We ran PET-OMat-S (machine-learned potential) on Ni6Sc2B [Fm-3m, cubic] and found that its bulk modulus B_0 is 162 GPa.